PNO2F6 [Cmmm] by r²SCAN+D3(BJ) => wavenumber of the lowest-lying optical phonon at the Brillouin zone centre (negative if imaginary) 22.49 1/cm
orthorhombic Ru5Ga [Cmmm, No. 65], on the lattice of Fe5Ga by r2SCAN meta-GGA => wavenumber of the lowest-lying optical phonon at the Brillouin zone centre (negative if imaginary) 93.96 1/cm
rhombohedral Ti4Pt3NiGe4 [R3m, No. 160] by r2SCAN meta-GGA => wavenumber of the lowest-lying optical phonon at the Brillouin zone centre (negative if imaginary) 59.29 1/cm, direction-averaged lattice contribution to the thermal conductivity at room temperature 15.33 W/m·K, κL (⊥ c, 300 K) 17.72 W/m·K, κl,avg (300 K, no isotope scattering) 15.73 W/m·K
tetragonal RbKLi2Se2 [P4mm, No. 99], +3% biaxial strain in the (110) plane, other dimensions held by DFT (PBEsol) => wavenumber of the lowest-lying optical phonon at the Brillouin zone centre (negative if imaginary) 68.71 1/cm, ⟨ε∞⟩ 4.123, long-wavelength index of refraction (isotropic average) 2.030